single Ti adatom supported on a MoS2 monolayer sheet by r2SCAN+rVV10 (remark: the adatom is metastable, as it's lower once it enters or rearranges the surface; functionals disagree on its spin) => distance to the nearest S atom (at its lowest site) 2.32 Å, height above the clean surface's outermost atom (at its lowest site) 1.41 Å, Bader charge (at its lowest site) 1.23 e, magnitude of its Hirshfeld spin moment (at its lowest site) 2.03 μB
HfO2 (Pca21), vacancy of Hf next to a vacancy of O, charge -3, spin 1/2, on the O site with 3 Hf at a mean 2.10 Å, about C1 symmetry, nucleus: O with 2 Hf at 1.93 to 1.99 Å, 3.16 Å from the atom with the most spin by DFT-HSE06 (remark: the electron may be partly the host's own) => net p spin on the atom (in its PAW sphere) 0.007 electrons